First-principles data

harmonic transition-state theory on rev-vdW-DF2 predicts that the reaction CH3CCH* → CH3CC* + H* on Al-terminated Ni2Al3(10-11) (remark: this method missed its lab check on barriers) has a log10 of the forward rate constant in s⁻¹ (200 °C) of -0.8, a log10 of the forward rate constant in s⁻¹ (300 °C) of 1.7, a log10 of the forward rate constant in s⁻¹ (400 °C) of 3.5, a log10 of the backward rate constant in s⁻¹ (300 °C, per site at unit coverages) of 4.4 and a log10 of the reaction probability per collision from the gas (300 °C) of 0.0.